Computed values

At the r2SCAN level, Cr on Al's site in GaAl3P4 (P-43m) (an ordered alloy) shows a Bader charge of the Cr atom in charge state +1 of 1.14 e, a Bader charge of the Cr atom in charge state 0 of 1.13 e, a Bader charge of the Cr atom in charge state -1 of 1.02 e and a Bader charge of the Cr atom in charge state -2 of 0.84 e.
At the r²SCAN molecular dynamics level, one impact of a neutral 35 eV Ar atom on bare amorphous InGaZnO4 (0° incidence, aimed 0.1 Å from the midpoint of the widest opening between the uppermost atoms, line of flight 1.13 Å from an O atom lying 1.8 Å beneath the top and 1.83 Å from a Zn atom lying 2.4 Å beneath the top, T_slab = 0 K, depths below the topmost host atom (negative above)) (remark: one trajectory, not a mean; a learned potential made the glass) shows an E_kin of the projectile at 351 fs of 1.64 eV.
According to PBEsol, the band of the antisymmetric N-C stretch of CH3 bonded to N (3 modes per cell) at the reacting site after the step O-H* + Hf(NMe2)4 → O-Hf(NMe2)3* + HNMe2 on Ge(100)-(2×1), with one OH and one H on each dimer, and every OH on the same side of the row (1.3 nm² cell) (remark: another conformer than in r2SCAN+rVV10; the product may have lower forms) has a mean bond distance of the stretching bonds of 1.448 Å.
According to r²SCAN+rVV10, a free-standing Hf0.5Zr0.5O2 slab (parent phase: monoclinic P21/c, orientation: (110), cation layers: 8) (alternating planes of hafnium and zirconium, uptake of 1 HF per 38 Å² cell on each face) (remark: not checked against measurements; sensitive to the arrangement of H; the k-mesh can miss a band edge) has an electron affinity Eea of the termination with the higher vacuum energy, using the bulk conduction band edge of 3.42 eV and a χ (bulk CBM, lower-E_vac side) of 3.33 eV.
According to LAK on r²SCAN geometries, an O atom (bonded to 4 In; 2.55 Å from the defect) at interstitial H (charge -1; as a hydroxyl; nearest metals Ga at 2.5 Å, In at 2.7 Å, In at 2.9 Å, In at 2.9 Å and In at 3.0 Å) in a-InGaZnO (In:Ga:Zn = 3:2:1) (remark: such values missed their lab check; a learned potential made the glass; it may ionize in a larger cell; metals trap two of the electrons, and in HSE06 such forms are almost never as stable as charge +1; includes a lasting rearrangement of the glass) has a ¹⁷O quadrupole coupling C_Q (eQV_zz/h) of -2.89 MHz.
At the TASK level, a near-interface V_O–H complex for Hf0.5Zr0.5O2/SiO2 on Si(001) (0.1 Å into the amorphous SiO2 from interface 2, the first interface of SiO2 with Hf0.5Zr0.5O2) (remark: one site in one model; a metastable level in HSE06; the passivant doesn't stay bonded at the defect; its depth differs with its charge; the same calculation in HSE06 missed its lab check) shows a Fermi energy relative to the Si VBM at which charge states +3 and +2 are equally stable of 0.25 eV.
At the PBEsol on r²SCAN geometries level, one impact of a neutral 25 eV Ar atom on clean (100) surface of silicon with buckled dimers in a p(2×2) arrangement (incident at 75° from the normal, on a line that passes 0.90 Å from Si at the top and 1.96 Å from Si 0.7 Å below the top, slab at 0 K, at the moment of the greatest force on the projectile) (remark: not checked against measurements; one trajectory, not a mean) shows a potential energy referenced to the undisturbed surface and a distant projectile of 3.98 eV.
At the r2SCAN level, an O atom (bonded to 1 In and 2 Ga; 3.36 Å from the defect) at interstitial H (charge -1; as a hydroxyl; nearest metals In at 2.6 Å, Ga at 2.6 Å, In at 2.7 Å, Ga at 2.8 Å and In at 2.8 Å) in a-InGaZnO (In:Ga:Zn = 2:3:1) (remark: not checked against measurements; a learned potential made the glass; metals trap two of the electrons, and in HSE06 such forms are almost never as stable as charge +1; includes a lasting rearrangement of the glass; without the cell's charged background, about 0.2 eV higher per unit of positive charge; with the core hole its sign may differ) shows an initial-state oxygen 1s core-electron binding energy minus its mean value in the film without defects of -0.63 eV and an initial-state O 1s core-level binding energy shift relative to the same atom in the defect-free structure of -1.28 eV.